First-principles data

Crystal	Space group	System	Theory	Remark	Total energy with respect to the P3m1 configuration with 50% unlike-atom pairs [meV/atom]
F<sub>2</sub>Ir<sub>2</sub>SeTe	P3m1, no. 156	P3m1 ordering, 25% unlike pairs	PET-OMAD-S (machine-learned potential)	doubtful: it includes the strain energy of another functional's geometry	362.6